DFT results

| formula | space group | system | method | remark | result |
|---|---|---|---|---|---|
| Zr₂Ir₃Ni₃ | Pmmm | - | DFT (PBEsol) | - | density of states within about 0.4 eV of the Fermi level 0.790 states/eV per atom; shear modulus (Hill average) 117.4 GPa; Young's modulus (Hill average) 302.8 GPa; Poisson's ratio (Hill average) 0.290 |
| Mg₂Pb₅S₇ | C2/m | Sb atom occupying a S lattice site (Sb_S) (site 1 of 4), 1 in 21 | HSE06 hybrid DFT | doubtful | net spin moment of the cell 0.010 μB; largest spin moment on one atom 0.004 μB |
| RhPCl₂ | P3m1 | 2D sheet, 3 layers | HISS | doubtful | ionization energy 8.3 eV |
| (100) Sc₂Se surface | Pnma | 3.6 Å film | HSE12 | - | ionization energy 3.6 eV |
| (100) Sr₂Sb₂Te surface | I4/mmm | 6.4 Å film | HSE06 hybrid DFT | doubtful: it includes the strain energy of another functional's geometry | surface energy 0.8 J/m2 |
| delafossite PdCoO2 | R-3m | Zr substituting for Pd, 1 in 7 | r2SCAN+SOC | - | substitution energy -3.7 eV |
| Y₂Ni₂O₅ | P4₂/m | - | HSE06 hybrid DFT | - | calculated band gap 3.4 eV |
| (100) SrLaNiO₄ surface | I4mm | 5.7 Å film | r2SCAN meta-GGA | - | calculated band gap 0.0 eV |